Calculated properties

| compound | symmetry | system | functional | remark | result |
|---|---|---|---|---|---|
| rock-salt ZrC | - | +2% uniaxial strain along [111], other dimensions held | rev-vdW-DF2 | - | average DOS within approximately ±0.2 eV of the Fermi level 0.153 states/eV per atom; mean Fermi velocity ⟨v_F⟩ 5.384 10⁵ m/s; ΔE vs. the undeformed cell 7.030 meV/atom; uniaxial stress (+ tensile, − compressive) 8.607 GPa |
| CaLa₂YRu | P4/mmm, no. 123 | on the lattice of SrLa2YRu | DFT-PBEsol | - | average DOS within approximately ±0.2 eV of the Fermi level 1.081 states/eV per atom; Drude plasma energy ħω_p averaged over directions 3.170 eV; basal-plane Drude plasma energy ħω_p 3.184 eV; c-axis Drude plasma frequency 3.142 eV; bulk resistivity × MFP, directional mean 18.70 10⁻¹⁶ Ω m²; ρλ perpendicular to the c-axis 19.29 10⁻¹⁶ Ω m² |
| SrCuZn | P4/nmm, no. 129 | - | DFT-PBEsol | - | average DOS within approximately ±0.2 eV of the Fermi level 0.584 states/eV per atom; Drude plasma energy ħω_p averaged over directions 4.716 eV; basal-plane Drude plasma energy ħω_p 5.365 eV; c-axis Drude plasma frequency 3.027 eV; bulk resistivity × MFP, directional mean 14.37 10⁻¹⁶ Ω m²; ρλ perpendicular to the c-axis 11.43 10⁻¹⁶ Ω m² |
| Ba₂AgCuAl₆ | R-3m, no. 166 | - | DFT (LDA) | - | average DOS within approximately ±0.2 eV of the Fermi level 0.353 states/eV per atom |
| CuGe₂As₃ | Imm2, no. 44 | - | r2SCAN+SOC | - | average DOS within approximately ±0.2 eV of the Fermi level 0.090 states/eV per atom |
| Hf3ZnN | Pm-3m | - | DFT-r2SCAN | - | average DOS within approximately ±0.2 eV of the Fermi level 0.476 states/eV per atom; Drude plasma energy ħω_p averaged over directions 3.980 eV; bulk resistivity × MFP, directional mean 14.95 10⁻¹⁶ Ω m² |
| ZrMoSe3Te | P3m1 | -0.5% biaxial strain in the (0001) plane | TPSS | - | average DOS within approximately ±0.2 eV of the Fermi level 0.416 states/eV per atom |
| V₄GaGeC₂ | P-6m2, no. 187 | - | DFT-r2SCAN | - | average DOS within approximately ±0.2 eV of the Fermi level 0.503 states/eV per atom |
| Ti2V3Pd | R-3m | - | HSE12 | - | average DOS within approximately ±0.2 eV of the Fermi level 0.496 states/eV per atom |
| Fe2P-type Pd₂Ge | - | - | LAK | - | average DOS within approximately ±0.2 eV of the Fermi level 0.226 states/eV per atom |
| Mo₂AlRh | Pmm2, no. 25 | - | AM05 | - | average DOS within approximately ±0.2 eV of the Fermi level 0.635 states/eV per atom; mean Fermi velocity ⟨v_F⟩ 3.556 10⁵ m/s |
| MoNiGe2 | P4mm | on the lattice of MoNiCu2 | DFT-r2SCAN | doubtful: the average over energy may be far from the value at the Fermi level itself, and can even change the other way | average DOS within approximately ±0.2 eV of the Fermi level 0.519 states/eV per atom |
| Nb3Ni | Pm-3n | on the lattice of Nb3Pt | DFT-PBEsol | - | average DOS within approximately ±0.2 eV of the Fermi level 1.191 states/eV per atom; maximum local spin moment 0.000 μ_B |
| CaAu₂Al | R-3m, no. 166 | - | DFT-r2SCAN | - | average DOS within approximately ±0.2 eV of the Fermi level 0.423 states/eV per atom; mean Fermi velocity ⟨v_F⟩ 8.375 10⁵ m/s; Drude plasma energy ħω_p averaged over directions 6.760 eV; basal-plane Drude plasma energy ħω_p 7.806 eV; c-axis Drude plasma frequency 3.900 eV; bulk resistivity × MFP, directional mean 10.75 10⁻¹⁶ Ω m² |
| SrAu₂Al | R-3m, no. 166 | on the lattice of SrPt2Al | DFT-r2SCAN | - | average DOS within approximately ±0.2 eV of the Fermi level 0.458 states/eV per atom; mean Fermi velocity ⟨v_F⟩ 7.571 10⁵ m/s; Drude plasma energy ħω_p averaged over directions 6.368 eV; basal-plane Drude plasma energy ħω_p 7.569 eV; bulk resistivity × MFP, directional mean 11.27 10⁻¹⁶ Ω m²; ρλ perpendicular to the c-axis 8.162 10⁻¹⁶ Ω m² |
| Co₄Ni₅ | I4/mmm, no. 139 | - | DFT (LDA) | - | average DOS within approximately ±0.2 eV of the Fermi level 1.056 states/eV per atom; degree of spin polarisation around E_F -67.68 %; maximum local spin moment 1.579 μ_B |
| TiTaCu | P4/nmm | at 3 GPa | HISS | - | average DOS within approximately ±0.2 eV of the Fermi level 0.759 states/eV per atom |
| TiCuAl₄ | Cmmm, no. 65 | - | DFT-r2SCAN | - | average DOS within approximately ±0.2 eV of the Fermi level 0.455 states/eV per atom |
| SrIr₂Ge₂ | I4/mmm, no. 139 | - | optPBE-vdW | - | average DOS within approximately ±0.2 eV of the Fermi level 0.268 states/eV per atom |
| Au₃AgZn₄ | R-3m, no. 166 | at 20 GPa | DFT (LDA) | - | average DOS within approximately ±0.2 eV of the Fermi level 0.224 states/eV per atom |
| Pt₃TeS₅ | Cm, no. 8 | - | r2SCAN+D3(BJ) | - | average DOS within approximately ±0.2 eV of the Fermi level 0.073 states/eV per atom |
| WC-type HfS | - | +1.2% biaxial strain in the (11-20) plane | DFT (LDA) | - | average DOS within approximately ±0.2 eV of the Fermi level 0.064 states/eV per atom |
| Ti₂Au₃ | C2/m, no. 12 | - | LDA (VWN) | - | average DOS within approximately ±0.2 eV of the Fermi level 1.267 states/eV per atom; degree of spin polarisation around E_F 19.60 %; maximum local spin moment 0.259 μ_B |
| ordered InAs₀.₂₅Sb₀.₇₅ | P3m1, no. 156 | - | vdW-DF | - | average DOS within approximately ±0.2 eV of the Fermi level 0.058 states/eV per atom |
| CuY₂ScN | P4/mmm, no. 123 | - | DFT-r2SCAN | - | average DOS within approximately ±0.2 eV of the Fermi level 0.528 states/eV per atom; Drude plasma energy ħω_p averaged over directions 2.596 eV; basal-plane Drude plasma energy ħω_p 2.253 eV; c-axis Drude plasma frequency 3.173 eV; bulk resistivity × MFP, directional mean 25.85 10⁻¹⁶ Ω m²; ρλ perpendicular to the c-axis 30.12 10⁻¹⁶ Ω m² |
| Pd2In3 | P-3m1 | - | DFT-PBEsol | - | average DOS within approximately ±0.2 eV of the Fermi level 0.286 states/eV per atom |
| Ca₃GaO | Pm-3m, no. 221 | +1.6% biaxial strain in the (001) plane | HSEsol | - | average DOS within approximately ±0.2 eV of the Fermi level 0.512 states/eV per atom |
| CoMoF6 | R-3 | - | MVS | not the ground state | average DOS within approximately ±0.2 eV of the Fermi level 1.078 states/eV per atom; degree of spin polarisation around E_F -36.82 %; maximum local spin moment 2.820 μ_B |
| Hf2V3Ag | R-3m | - | revTPSS | - | average DOS within approximately ±0.2 eV of the Fermi level 1.099 states/eV per atom |
| TiTaAlC | P-6m2, no. 187 | - | DFT-r2SCAN | - | average DOS within approximately ±0.2 eV of the Fermi level 0.337 states/eV per atom |
| Hf₄RhIn | P4/mmm, no. 123 | +2.4% biaxial strain in the (001) plane, other dimensions held | DFT-HSE06 | - | average DOS within approximately ±0.2 eV of the Fermi level 0.514 states/eV per atom; ΔE vs. the undeformed cell 19.49 meV/atom; mean in-plane normal stress in the tension-positive convention 6.173 GPa |
| Ti₃Mg₂ | R-3m, no. 166 | -2.4% biaxial strain in the (0001) plane | WC | - | average DOS within approximately ±0.2 eV of the Fermi level 1.266 states/eV per atom; degree of spin polarisation around E_F 4.18 %; maximum local spin moment 0.712 μ_B |